Task: estimate the r2SCAN+rVV10 result for glassy Ge46Se49Te5 (remark: a learned potential made the glass; this method failed its lab check; its conductivities tend to be low).
Answer: Allen-Feldman thermal conductivity at room temperature 0.187 W/m·K and thermal diffusivity at room temperature 0.129 mm²/s